We ran r2SCAN-D4//ωB97X-D3(BJ) on the gas-phase EI fragmentation pathway SbOCl3 + e⁻ → SbOCl2 + Cl⁺ + 2e⁻ (remark: not checked against measurements) and found that its thermochemical threshold energy at 0 K is 15.66 eV.

When the gas-phase dissociative ionization e⁻ + Sn(CH2tBu)Cl3 → Sn(CH2tBu)Cl2⁺ + Cl + 2 e⁻ is calculated with r2SCAN-D4//ωB97X-D3(BJ) (remark: not checked against measurements), the thermochemical threshold energy at 0 K is 11.06 eV.

We ran CCSD(T)//ωB97X-D3(BJ) on the gas-phase dissociative ionization e⁻ + Al(SiMe3)Cl → Al(SiMe3) + Cl⁺ + 2 e⁻ (remark: not checked against measurements) and found that its thermochemical threshold energy at 0 K is 16.85 eV.

When the gas-phase dissociative electron attachment e⁻ + SeF4 → SeF3⁻ + F is calculated with CCSD(T)//ωB97X-D3(BJ) (remark: not checked against measurements), the thermochemical threshold energy at 0 K is 0.76 eV.

We ran ωB97M-V//ωB97X-D3(BJ) on the gas-phase DEA channel CH3CF2CH3 + e⁻ → CH3CF2⁻ + CH3 (parent molecule: 2,2-difluoropropane) (remark: not checked against measurements) and found that its thermochemical threshold energy at 0 K is 3.34 eV.

We ran r2SCAN-D4//ωB97X-D3(BJ) on the gas-phase dissociative ionization e⁻ + ScCl3(CO) → ScCl2(CO) + Cl⁺ + 2 e⁻ (remark: not checked against measurements) and found that its thermochemical threshold energy at 0 K is 17.67 eV.

When MoO2Cl2⁻ formation by DEA to MoO2Cl2(py) with loss of pyridine in the gas phase (py: pyridine) is calculated with ωB97M-V//ωB97X-D3(BJ) (remark: not checked against measurements), the thermochemical threshold energy at 0 K is -2.01 eV.

We ran PBE0-D3(BJ)//ωB97X-D3(BJ) on e + CF3OH → OH + CF3+ + 2e (dissociative ionization, gas phase) (parent molecule: trifluoromethanol) and found that its thermochemical threshold energy at 0 K is 13.80 eV.